At the rev-vdW-DF2//r2SCAN+rVV10 level, the etch step F2(g) → F (on the site's neighbour Si) + F (on the site's own Si), with the surface's Si-Si (the named bond) parted (the first reaction of F2 near the Si-Si chain bond of (*Si)(*SiH)2SiH) on slab of Si(110) whose top-layer atoms are each capped with one H (periodic slab with a lateral area of 1.25 nm²) (remark: not checked against measurements; a state is metallic, and so sensitive to the k-mesh; a state may be no true minimum; a structure isn't fully relaxed) shows an adsorption energy before reaction (negative if bound) of -0.17 eV.
According to DD-r2SCAN, Be on Si's site next to Mg on Si's site in 4H-SiC [P63mc] (on the quasi-cubic site of Si and the quasi-cubic site of Si, net spin 0 μB at charge -2 and 1 μB at charge -3, in a metastable form at charge -3) (remark: the spin is unsure; the pair isn't bound at some charges; such values missed their lab check) has a relaxation energy (charge -2, from the geometry of charge -3) of 0.41 eV, a Huang Rhys factor (charge -2, from the geometry of charge -3) of 6.5, an effective phonon energy (charge -2, along the -2/-3 configuration coordinate) of 55 meV, a relaxation energy (charge -3, from the geometry of charge -2) of 0.46 eV, a Huang Rhys factor (charge -3, from the geometry of charge -2) of 6.6 and an effective phonon energy (charge -3, along the -2/-3 configuration coordinate) of 64 meV.
At the DD-PBE0 on r2SCAN geometries level, an extra Rh atom in amorphous CaMgSi2O6 (charge +3, Fermi level at mid-gap, mean over cells' lowest sites) (remark: not checked against measurements; a learned potential made the glass) shows a solution energy (against a free Rh atom) of -1.61 eV.
According to HSE06, Ga on Al's site in InAl3As4 [P-43m] (an ordered alloy) has an only stable charge of 0.00 e.
At the RPBE//rev-vdW-DF2 level, SiH2I2 adsorbed on Si-terminated Mo3Si(110) precovered with 7.4 Br per nm² (1.35 nm² cell) (remark: the same calculation in rev-vdW-DF2 missed its lab check on clean surfaces) shows an adsorption energy (negative if bound) of 0.29 eV.
According to PBEsol + non-self-consistent spin-orbit coupling on rescaled r2SCAN geometries, a free-standing (100) slab, 1.73 nm thick, of niobium arsenide [I4$_1$md] (number of atomic layers N = 10) (remark: functionals differ widely on its moments) has a density of states at the Fermi level of 0.401 states/(eV atom).
According to HSE06 on r2SCAN geometries, an O atom (bonded to 1 Ga and 3 Zn; 2.76 Å from the defect) at interstitial H (charge -1; as H on metal; nearest metals Zn at 1.7 Å, Ga at 1.7 Å, Zn at 2.5 Å, Zn at 2.9 Å and Zn at 3.1 Å) in non-crystalline In–Ga–Zn oxide with [In]:[Ga]:[Zn] = 1:3:6 (remark: such values missed their lab check; a learned potential made the glass; usually not the lowest form at this charge) has a quadrupole coupling C_Q of ¹⁷O of -2.25 MHz.
At the optB88-vdW on rev-vdW-DF2 geometries level, an ordered monolayer of the phosphonic acid C8H19O3P (R-PO(OH)2 → RPO3H* + H*, R = octyl, H* on a surface anion) on bare rutile SnO2(110) (remark: not checked against measurements; sensitive to the slab's thickness; a small difference, which magnifies errors; at one density or more, not every molecule is bonded to the surface; at one density or more, a proton has passed between the heads, so the equation gives their average form) shows a reaction energy per added molecule (on going from 3.11 to 4.66 per nm², negative if favourable) of -2.1 eV.
At the r2SCAN level, an In-vacancy defect near the interface of pseudomorphically strained In$_{0.5}$Ga$_{0.5}$As on InP(001) (0.8 Å into InP from interface 1, local environment 2 As + 2 P) (remark: one site in one model; shallow levels aren't counted; the defect moves or rebonds away from this site) shows a stable charge across the gap of In0.5Ga0.5As of 1 e.
At the rev-vdW-DF2 level, an ordered monolayer of the alkyne C20H38 (R-C≡CH → RCC* + ½ H2, R = octadecyl) on bare (100) surface of TiN (grafting density 3.2 molecules/nm², 2 per simulation cell) (remark: this kind of calculation missed its lab check; such changes were mostly too negative) shows a change in work function on coating of 0.73 eV.
According to r2SCAN molecular dynamics, the recoil ejection of AlCl from the surface of rearranged form of amorphous Al2O3 with OH, then modified (OH replaced by Cl: 5.4 per nm²) (kick along the outward normal to the group fragment of 1 Al and 1 Cl as a whole with ligands that it shared with its neighbours, which has 3 Al-O and 1 Cl-Al bonds to the surface and whose Al lies 3.80 Å below the highest atom, 1.11 nm² cell at 0 K, one trajectory after a recoil of 28.84 eV) (remark: a learned potential made the glass) has a force pulling the fragment of 1 Al and 1 Cl back (at 5.74 fs) of 5.61 eV/Å, a force pulling the fragment of 1 Al and 1 Cl back (at 11.6 fs) of 7.02 eV/Å, a force pulling the fragment of 1 Al and 1 Cl back (at 17.66 fs) of 6.88 eV/Å, a force pulling the fragment of 1 Al and 1 Cl back (at 24 fs) of 6.26 eV/Å, a force pulling the fragment of 1 Al and 1 Cl back (at 30.71 fs) of 5.36 eV/Å and a force pulling the fragment of 1 Al and 1 Cl back (at 39.05 fs) of 2.86 eV/Å.
According to r2SCAN+rVV10, the band of the rock of NH2 bonded to Si (mixed with the Si-N stretch of NH2 bonded to Si; motion of the slab's own bonds; the lower in wavenumber of 2 such; one mode per cell) at the reacting site after the step N-H* + HfBr4 → N-HfBr3* + HBr on β-Si$_3$N$_4$(0001) covered with NH$_2$ (6.0 nm⁻²) and NH (6.0 nm⁻²) (lateral cell size 1.5 nm²) (remark: such values missed their lab check in r2SCAN+rVV10; the product may have lower forms; less sure, as it couples to atoms that were held) has a harmonic wavenumber of 822 cm-1.
According to r2SCAN on r2SCAN+rVV10 geometries, a C atom (in C8H19HfN2O2; bonded to 3 H and C; C-C 1.53 Å; one of 2 alike) of the adsorbed product of the step O-Hf(NEtMe)3* + AcOH → O-Hf(NEtMe)2(OAc)* + HNEtMe (earlier: Hf(NEtMe)4 binds at O-H and loses NEtMe as HNEtMe) on α-cristobalite SiO$_2$(101) surface with 4.9 single silanol groups per nm² (at a coverage of 0.61/nm²) (remark: the product may have lower forms) has a Bader charge of C (ground state) of 0.04 e, a Bader charge of C (with the core hole, counting its charge) of -1.08 e, an adsorbate's gain of Bader electrons with the core hole (which overstates the charge transfer) of 0.05 and a range of the initial-state C 1s shifts over the like atoms (highest less lowest) of 0.07 eV.
At the r2SCAN+rVV10 level, the etch reaction MnCl2(s) + 2 H2(g) → MnH2(g) + 2 HCl(g) of bulk solid MnCl$_2$ [R-3m] shows an overall reaction energy per atom removed of 6.01 eV.
According to HSE06 on r2SCAN geometries, an O atom (neighbours Zn at 1.96 Å (which has 4 O), In at 2.10 Å (6 O), In at 2.22 Å (5 O); 2.36 Å from the defect) at an O vacancy with one H 4.4 Å away (charge -1; as H on metal; the missing O was bonded to 2 In and 2 Zn; the metals nearest to the vacant site are In at 1.8 Å, In at 2.0 Å, Zn at 2.2 Å, Zn at 3.2 Å and In at 3.5 Å) in amorphous In-Zn oxide (In:Zn = 2:1) (remark: such values missed their lab check; a learned potential made the glass; the structure isn't a minimum in HSE06; it may ionize in a larger cell; metals trap two of the electrons, and in HSE06 such forms are almost never as stable as charge +1) has a quadrupole coupling C_Q of ¹⁷O of 5.03 MHz and a field-gradient asymmetry η of 0.55.
According to r2SCAN, an In atom (with a share of the trapped electrons; neighbours O at 2.15, 2.16, 2.23 and 2.32 Å; nearest metal Ga at 2.97 Å; 1.83 Å from the defect) at an O vacancy (charge 0; the missing O was bonded to 1 In and 2 Ga; nearest metals Ga at 1.8 Å, In at 1.8 Å, Ga at 2.6 Å, Ga at 3.3 Å and Ga at 3.3 Å) in non-crystalline In–Ga–Zn oxide with [In]:[Ga]:[Zn] = 1:4:1 (remark: a learned potential made the glass) has a gain of s electrons in the atom's sphere (relative to the same atom without the defect) of 0.12.
At the HSE06 (partly with r2SCAN force constants) + T-matrix and Boltzmann transport level, a zirconium substitutional on aluminum in wurtzite aluminum nitride [P6$_3$mc] (q = -1, S = 2/2, n$_{def}$ = 1×10²⁰ cm⁻³, without phonon–carrier scattering, orientational average) (remark: the same calculation in r2SCAN missed its lab check on dopants that give free carriers; leaves out scattering by the defect's spin or reorientation; from a small supercell, whose images affect the defect strongly) shows a lattice thermal conductivity at 300 K (with only the defect's mass change) of 161 W/(m K).
According to DD-PBE0 on r2SCAN geometries, an added Au atom in a-SiCN:H (H content 39 at.%) (Fermi level in the centre of the gap) (remark: not checked against measurements; the glass is a bond-switching model; no lower charge was tried) has a most stable charge state of -1 e.
According to r2SCAN+rVV10//rev-vdW-DF2, Si$_3$H$_8$(ads) on NbSi$_2$(10$\bar{1}$2) with Si termination and a precoverage of 13.7 Si/nm² (simulation cell of 1.53 nm² in the surface plane) (remark: the same calculation in rev-vdW-DF2 missed its lab check on clean surfaces; the layer has a lower arrangement that the search missed) has an adsorption energy (negative if bound) of -0.55 eV.
At the r2SCAN level, an O atom (bonded to 3 In at 2.06 to 2.13 Å) in amorphous In-Ga mixed oxide with a molar In-to-Ga ratio of 3:1 (pristine, quenched model 6) (remark: such values missed their lab check; a learned potential made the glass) shows a quadrupole coupling C_Q of ¹⁷O of 4.59 MHz and a field-gradient asymmetry η of 0.16.
At the r2SCAN level, interstitial B atom in the vicinity of the a-Al$_2$O$_3$/a-InGa$_3$Zn$_2$O$_8$ interface (1.4 Å into the amorphous InGa3Zn2O8 from interface 2, bonded to 4 O at charge +3, bonded to 1 Ga + 2 O at charge +1) (remark: one site in one model; one charge is only metastable; the glass itself may hold the carrier; includes a wider rearrangement of the stack; the defect moves or rebonds away from this site; not converged with the cell's size; an unsure charge correction; its depth differs with its charge; the same calculation in HSE06 missed its lab check) shows a transition level above valence band of amorphous InGa3Zn2O8 (+3/+1) of 2.40 eV.
At the rev-vdW-DF2//r2SCAN+rVV10 level, the ligand transfer F* + AlCl2(CH3) → Cl* + AlFCl(CH3), which hands Cl to a top Hf atom (originally bonded to 5 F and 3 O) on fluorinated monoclinic HfO$_2$($\bar{1}$11) surface at a F coverage of 18.3 nm⁻² (lateral cell area of 1.31 nm²) (remark: r2SCAN+rVV10 missed its lab check on barriers; a higher saddle may lie on the way; a lower path may exist; a more strongly bound state lies off this path; other bonds change too; the barrier may be largely the molecule's release from another site; the starting site has a lower form; the surface is metastable, as it has a lower form) shows an overall barrier (largest rise from any state to a later one, desorption included) of 1.56 eV.
At the ωB97M-V//r2SCAN+rVV10 level, the reaction GaBr* + F* + SiBr4(g) → GaBr2* + SiFBr3(g) at a top Ga atom (originally bonded to 6 F) on sixfold-coordinated site on GaF$_3$(01$\bar{1}$2) (lateral cell area of 2.01 nm²) (remark: not checked against measurements; a state may be metastable) shows a reaction energy of the ligand's uptake of -0.51 eV.
At the HSE06 on r2SCAN geometries level, an O atom (bonded to 2 In and 2 Ga at 1.82 to 2.20 Å) in amorphous In-Ga mixed oxide with a molar In-to-Ga ratio of 1:1 (pristine, quenched model 8) (remark: such values missed their lab check; a learned potential made the glass) shows a quadrupole coupling C_Q of ¹⁷O of -2.20 MHz.